| Compound | Symmetry | System | Theory | Remark | Result | experimental value |
|---|---|---|---|---|---|---|
| Cd3S2Se | P3m1, trigonal | (11-20) face, 8.5-Å-thick slab | DFT-r2SCAN | doubtful: it includes the strain energy of another functional's geometry | surface energy 0.40 J/m² | - |
| ordered W0.5Mo0.5Te2 | P-6m2, hexagonal | Fe substitutional on Mo, site fraction 1/4 | rev-vdW-DF2 | - | lattice constant a 3.542 Å; lattice constant c 14.01 Å; mean distance from the doped site to its 6 nearest neighbours 2.658 Å; change in volume per atom -0.164 % | - |
| In2GaAs3 | I-4m2, tetragonal | neutral native As interstitial, 30-atom host supercell, chemical potentials taken from the elemental phases | DFT-PBEsol | - | defect formation energy 2.47 eV | - |
| Ga4AlP2As3 | R3m | (11-20) surface, 5.9 Å film | PET-OMat-S+D3(BJ) (machine-learned potential) | - | surface energy 0.93 J/m² | - |
| ordered Mg0.75Zn0.25O | Pm-3m, cubic | - | WC | - | energy of mixing from MgO and ZnO in the Fm-3m structure -10.03 meV/atom | - |
| SnO | Pmn21 | - | rev-vdW-DF2 | - | mean electron mass 0.34 electron masses | - |
| 9R-ZnS | - | - | DFT-HSE06 | - | calculated widest gap near the Fermi level 3.305 eV; calculated gap between filled and empty levels 3.305 eV | ZnS (β, F-43m): band gap 3.6 eV (0 K) |
| Pd5Ni | P-3m1, trigonal | (10-10) face, 7.2-Å-thick slab | DFT-PBE | - | surface energy 1.55 J/m² | - |